When As1 Bi3 Te3 [#11] is calculated with r²SCAN, the electron-phonon coupling λ with 0.1 electrons per atom in r2SCAN is 0.81, the logarithmic mean energy of the phonons that couple with 0.1 electrons per atom in r2SCAN is 6.0 meV, the superconducting temperature by anisotropic theory with 0.1 electrons per atom in r2SCAN is 3.7 K and the superconducting temperature with 0.1 electrons per atom in r2SCAN is 3.3 K.
When a (110)-oriented surface of Al1 Sc2 Tc1 [#225] is calculated with r²SCAN, the surface energy is 1.70 J/m2.
When Ir1 Pt2 Ra6 [#12] is calculated with anisotropic Eliashberg theory in r2SCAN, the superconducting temperature by anisotropic Eliashberg theory in r2SCAN is 0.0 K.
We ran r²SCAN on a (001)-oriented surface of Ag2 Be17 S18 [#113] and found that its surface energy is 0.79 J/m2.
When Al2 Ga1 Zn1 [#160] is calculated with r2SCAN+rVV10, the density is 4.95 g/cm³, the energy above competing phases is 41 meV/atom, the cohesive energy is 3.01 eV/atom and the states at Fermi level is 0.35 per eV per atom.
When In1 S1 Se1 Tl1 [#160] is calculated with r²SCAN, the bulk modulus is 49 GPa.
When a (011)-oriented surface of Co2 Fe1 Ni3 Pt3 [#44] is calculated with r²SCAN, the surface energy is 2.18 J/m2.
When NaBiTeSe [R-3m] is calculated with r2SCAN+rVV10, the lattice thermal conductivity along a at 300 K by the Boltzmann equation in r2SCAN is 1.38 W/(m K), the lattice thermal conductivity along b at 300 K by the Boltzmann equation in r2SCAN is 1.38 W/(m K), the lattice thermal conductivity along c at 300 K by the Boltzmann equation in r2SCAN is 0.74 W/(m K), the free path beyond which half of the heat is carried at 300 K by the Boltzmann equation in r2SCAN is 8.5 nm, the mean lattice thermal conductivity with one isotope of each element at 300 K by the Boltzmann equation in r2SCAN is 1.17 W/(m K) and the share of the heat-carrying phonons' scattering that is by four-phonon collisions at 300 K by the Boltzmann equation in r2SCAN is 10.4 %.
When Cu6 Sn5 [#15] is calculated with r²SCAN, the root-mean-square Fermi velocity is 8.47 10⁵ m/s, the plasma frequency along a is 5.51 eV, the plasma frequency along b is 5.65 eV and the plasma frequency along c is 6.09 eV.
When a (11-26)-oriented surface of F6 Sn1 Ti1 [#148] is calculated with r²SCAN, the ionization energy is 7.47 eV.
We ran r²SCAN on a (101)-oriented surface of Fe8 Mn1 Rh3 [#47] and found that its surface energy is 2.45 J/m2.
When Lu3B5O12 [Pmna] is calculated with r²SCAN, the energy of formation is -3.15 eV/atom.
We ran r2SCAN+rVV10 on Cu2TiTe3 [Imm2] and found that its density is 5.90 g/cm³, its energy above competing phases is 89 meV/atom and its cohesive energy is 3.84 eV/atom.
When Sc2CrC3 [P63/mmc] is calculated with PBEsol, the shear modulus is 129 GPa and the Young's modulus is 313 GPa.
We ran r2SCAN+rVV10 on Os2AgB3 [P-3m1] and found that its shear modulus is 122 GPa and its Young's modulus is 312 GPa.
We ran Boltzmann equation in r2SCAN+rVV10 on Cu1 Ga1 Hg2 Te4 [#82] (temperature: 300) and found that its mean width of the phonons, as a share of their frequency, in r2SCAN with dispersion forces at 300 K is 4.3 % and its share of the lattice thermal conductivity that is tunnelling between modes at 300 K by the Boltzmann equation in r2SCAN is 6.42 %.